Within HSE06 ΔSCF on r2SCAN+rVV10 geometries, a surface Hf atom (bonded to 6 O; 1.7 Å below the adsorbate-free surface's top heavy atom; one of 3 alike) beside reacted SiH2 (turned into H3OSi (with OH from the slab, on O)) on non-crystalline HfO₂ carrying 6.7 OH per nm² of surface (coverage 0.84 per nm²) (remark: its lab check passed, but had no case like this; one small patch, and a learned potential made the glass; its calibration, in a metal, may not carry over; other products may be lower; less sure, as electrons probably drifted into a level that the hole pulls down; less sure for a transition metal in a compound) is found to have a Hf 4f7/2 BE (vs. E_vac of the adsorbate-free surface, one-point calibration to experiment) of 19.82 eV.